First-principles data

* MgHg2Te3 (No. 44): PBEsol (remark: without LO-TO splitting) ω_max(Γ) 245 cm⁻¹
* PtNiCu2Al6 (No. 156): r²SCAN (remark: doubtful) electronic density of states near the Fermi level (within about 0.4 eV) 0.184 states/eV per atom
* Mg5ZnO6 (No. 123), substitutional Ag impurity at the Zn site, 1 in 4: Hartree-Fock calculated widest DOS gap near the Fermi level E_F 7.280 eV, calculated HOMO-LUMO gap 0.000 eV
* BaRu2O6 (Pbam): r2SCAN+D3(BJ)-ATM E_form -1.57 eV/atom
* Ca2Pd3 (Cmce): PBEsol E_form -0.64 eV/atom
* Ti4Ag3Au5 (Imm2): PBEsol electronic density of states near the Fermi level (within about 0.4 eV) 0.434 states/eV per atom
* AgCu2Cl4 (No. 111), substitutional Cd impurity at the Cu site, 1 in 8: PBEsol energy of substitution -1.39 eV
* CaMg5Sn6, slab model of the (010) surface, about 14 Å thick ({110} on the underlying tetragonal axes), with Ag for the outermost Mg: HSE03 (remark: doubtful) WF 4.27 eV
* HfTa3C4 (I4/mmm), Nb substituting for Ta (site 1 of 2), 1 in 12: PBEsol electronic density of states near the Fermi level (within about 0.4 eV) 0.289 states/eV per atom
* La2RhPdGe4 (No. 6), neutral La vacancy (next to 10 Ge, 4 Pd and 1 Rh), 32-atom cell: HISS electronic density of states near the Fermi level (within about 0.4 eV) 0.371 states/eV per atom
* Mo2WAl (P4/mmm): HSE06 incompressibility 249 GPa
* Ag8Al (I4/mmm): r²SCAN electronic density of states near the Fermi level (within about 0.2 eV) 0.262 states/eV per atom
* (110) Ir4RhAl5 surface (No. 123), 4.2 Å film: LDA electronic density of states near the Fermi level (within about 0.2 eV) 0.691 states/eV per atom
* Y2Cu3InGa4 (No. 115): PBEsol electronic density of states near the Fermi level (within about 0.4 eV) 0.366 states/eV per atom
* Ta4Mo, slab model of the (001) surface, about 8 Å thick ({100} on the underlying cubic axes): PBEsol electronic density of states near the Fermi level (within about 0.2 eV) 0.944 states/eV per atom
* In6AlSb7 (No. 119), substitutional Ga impurity at the In site (site 1 of 3), 1 in 12: MACE-MPA-0 (machine-learned potential) energy of substitution -0.09 eV